First-principles data

| compound | space group | case | theory | remark | result |
|---|---|---|---|---|---|
| gas-phase dissociation SiF(NMe2)2⁺ → SiF(NMe2) + NMe2⁺ | - | - | ωB97M-V//ωB97X-D3(BJ) | not checked against measurements; a ground state's spin is unsure; the ion is taken intact, though it has a lower isomer | dissociation energy at 0 K 4.81 eV |
| amorphous Si3N4 with 4.3 NH2 and 4.3 NH per nm² | - | reaction N-H* + HfI4 → N-HfI3* + HI at a full inhibitor layer of acetic acid (bound by AcOH + NH2* → C2H3O2* + NH3; 4.3 per nm²), 1.16 nm² cell, gas at 10 Pa | transition-state theory on optB88-vdW//r²SCAN+rVV10 | not checked against measurements; its edge-sharing tetrahedra may be unusually reactive; one patch of a glass that a learned potential made; the slab has a lower form; with estimated vibrations | log10 of the net rate per site in s⁻¹, ignoring competing reactions (150 °C) -7.1; log10 of the net rate per site in s⁻¹, ignoring competing reactions (250 °C) -5.4; log10 of the net rate per site in s⁻¹, ignoring competing reactions (350 °C) -4.9 |
| O vacancy decorated with 2 Cl atoms near the amorphous HfO₂/amorphous In₂O₃ interface | - | 0.6 Å into the a-In₂O₃ from interface 1 | HISS | one site in one model; shallow levels aren't counted; includes a wider rearrangement of the stack | stable charge with the Fermi level at the VBM of amorphous In2O3 2 e; stable charge with the Fermi level at the CBM of amorphous In2O3 0.00 e |
| interstitially incorporated O₂ molecule in amorphous indium-zinc oxide (In:Zn molar ratio of 1:3) | - | charge -1, as a superoxide ion, with O bonded to Zn at 2.15 Å, Zn at 2.31 Å, and O bonded to Zn at 2.06 Å, Zn at 2.21 Å | r2SCAN | a learned potential made the glass | O-O bond length 1.346 Å; highest harmonic wavenumber of the defect's atoms, with the host held 1072 cm-1; mean Bader charge of that O -0.42 e |
| bare W(110) | - | ethanethiol adsorbed, 1.13 nm² cell, gas at 10 Pa | transition-state theory on optB88-vdW//r²SCAN+rVV10 | not checked against measurements | log10 of the equilibrium fractional coverage by the intact molecule, ignoring reactions (250 °C) 0.0 |
| decomposition of surface-bound Co(CH₃CH(CH₂)NC(CH₃)NCH(CH₃)CH₃) to adsorbed Co and adsorbed CH₃CH(CH₂)NC(CH₃)NCH(CH₃)CH₃ on cobalt (0001) | - | - | rev-vdW-DF2 | this method missed its lab check | activation barrier from the adsorbed reactant 0.95 eV |
| gaseous Sb(NiPr2)3 | - | - | PBE0-D3(BJ) | - | dipole moment 0.37 D; HOMO energy -5.38 eV; calculated HOMO-LUMO gap 5.16 eV; zero-point energy 1535.6 kJ/mol; standard entropy at 298 K 782 J/(mol K); harmonic wavenumber of the strongest infrared band 3112 cm-1 |
| α-quartz SiO2 | P3221 | Al on Si's site next to interstitial F, charge +1, spin 1/2, about C1 symmetry, nucleus: O with 2 Si at 1.60 to 1.63 Å, 2.52 Å from the atom with the most spin | r²SCAN on HSE06 geometries | a lower, rearranged state exists; HSE06, which gave the structure, may spread the hole too far | quadrupole coupling eQVzz/h of ¹⁷O -4.29 MHz; net spin on the atom (in its Voronoi cell) 0.107 electrons |
| Cu(111) with adsorbed CH₂CH₂OH | - | - | rev-vdW-DF2 | - | net Bader charge on the adsorbate -0.24 e; work function change on adsorption (one adsorbate per 0.9 nm²) -0.78 eV; highest harmonic wavenumber of the adsorbate 3614 cm-1 |
| Hf₀.₅Zr₀.₅O₂:Eu (6.25 cat%) in the monoclinic P21/c phase with compensating V_O on 1.56% of sites | - | zero stress, one Hf₁₅Zr₁₅Eu₂O₆₃ special quasirandom structure (SQS) | HSE06 | not checked against measurements; 4f levels left out | calculated band gap (counting any defect levels) 5.13 eV |
| wurtzite zinc oxide | - | S_O–Ag_Zn center, charge +3, atom: O with 1 S at 1.62 Å and 1 Zn at 2.14 Å, 1.6 Å from the defect | r2SCAN | - | Bader charge of O (ground state) -1.22 e; change in the Bader charge of O (from the perfect crystal) 0.05 e |
| HfZrO4 | Pc | La on Hf's site, polar orthorhombic phase, Hf and Zr in alternate (001) planes, charge +1, spin 1, about C1 symmetry, nucleus: Hf with 7 O at 2.01 to 2.24 Å, 2.2 Å from the atom with the most spin | PBEsol on HSE06 geometries | a lower, rearranged state exists; the defect's images may have set the spin's place | net spin on the atom (in its Voronoi cell) -0.011 electrons |
| reaction [Ru(NH₃)₂(H₂O)₄]²⁺ + NH₃ ⇌ [Ru(NH₃)₃(H₂O)₃]²⁺ + H₂O in aqueous solution | - | - | PBE0-D3(BJ)/SMD//B3LYP-D4 with no outer waters | the same calculation in ωB97M-V/SMD missed its lab check; the method's mean absolute error on like measurements is 8.8 log units | log10 of the binding constant at 25 °C 9.9 |
| trimolybdenum silicide | Pm3̄n | Fᵢ, minimum-energy position, for HF decomposing to dissolved F and free H₂ | r²SCAN+rVV10 on rescaled r²SCAN geometries | not checked against measurements | solution energy (without zero-point energy) 4.74 eV; solution energy (with zero-point energy from r2SCAN) 4.70 eV |
| a shorted capacitor of wurtzite AlN (0001) between O-ended IrO2(100) electrodes | - | 8 cation planes thick, rutile IrO2 strained to fit the film, single domain | PBEsol with a finer k-mesh on r²SCAN+rVV10 geometries | the same calculation in HSE06 missed its lab check; an electrode reconstructed; an interface reacted | electron barrier (interface that the polarization points away from) 2.99 eV; electron barrier (interface that the polarization points toward) 2.76 eV; hole barrier (interface that the polarization points away from) 1.22 eV; hole barrier (interface that the polarization points toward) 1.45 eV |
| hexagonal SiC (4H, P6₃mc) containing 7.6×10²⁰ Sn atoms/cm³ in place of 1.56% of the C atoms | - | dopants: neutral and periodic, site: hexagonal, neighbors: 4 Si, lattice: undoped r2SCAN, site symmetry: 3m, SOC: off | HSE06 on r²SCAN geometries | not checked against measurements; another form is close in energy, and other methods may prefer it | calculated mean energy of the lowest Sn p level in the gap (above the valence band edge) 0.660 eV; calculated bottom of the lowest Sn p level in the gap (above the valence band edge) 0.62 eV; calculated top of the lowest Sn p level in the gap (above the valence band edge) 0.71 eV; filling of the lowest Sn p level in the gap 100 %; share on Sn of the lowest Sn p level in the gap 34 % |
| N on O's site in amorphous In-Ga-Zn oxide (In:Ga:Zn = 1:1:4) | - | at an O site originally bonded to Ga at 1.85 Å, Ga at 1.85 Å, Zn at 1.92 Å | HISS | a learned potential made the glass; not checked against measurements, and a related check on crystals missed; a single hole may be bound too weakly; one site in one model | transition level below conduction band (+1/0) 1.52 eV; transition level below conduction band (0/-1) 0.98 eV; transition level above valence band (+1/0) 1.76 eV; transition level above valence band (0/-1) 2.30 eV |
| fcc Al Σ9 (221)[11̄0] symmetrical tilt grain boundary with Pb impurity | - | one impurity atom per 0.96 nm² | PBEsol | only its sign in r2SCAN was checked against measurements | Rice-Wang change in the work of separation per solute atom (negative if embrittling) (solute at its most stable site on either fracture surface) -1.21 eV |
| AlOs | Pm3̄m | Bᵢ, in equilibrium with B₂H₆ and H₂ at 1 bar each, compound phases excluded | RPBE on rescaled r²SCAN geometries | not checked against measurements | log10 of the solubility in B atoms per host atom (100 °C) -7.5 |
| gas-phase reaction CH3NCHC(CH2)OH → CH2C(OH)CHN + CH3 | - | - | rev-vdW-DF2//PBE0-D3(BJ) | - | reaction enthalpy at 298 K 339.1 kJ/mol |
| reaction ZrF₃(OH)(g) + e⁻ → ZrF₃(g) + OH⁻(g) | - | - | ωB97M-V//ωB97X-D3(BJ) | not checked against measurements | thermochemical threshold energy at 0 K 3.83 eV |
| dissociative (e,2e) reaction of gas-phase HOF leading to neutral OF and the H⁺ ion | - | - | B2GP-PLYP-D3(BJ)//ωB97X-D3(BJ) | not checked against measurements | thermochemical threshold energy at 0 K 17.67 eV |
| pair of neutral Zn and In atoms in vacuum | - | lowest state found, E_int/V_nn, with V_nn the nuclear repulsion energy | scalar-relativistic r²SCAN | not checked against measurements | screening function (2.2 Å apart) 4.55e-05; screening function (2.4 Å apart) -1.88e-05; screening function (2.6 Å apart) -4.7e-05 |
| molybdenum phosphide | P6̄m2 | isolated 1.11 nm thick (0001) slab, 7 atomic layers, symmetric Mo termination | RPBE on rescaled r²SCAN geometries | - | density of states at the Fermi level 0.925 states/(eV atom) |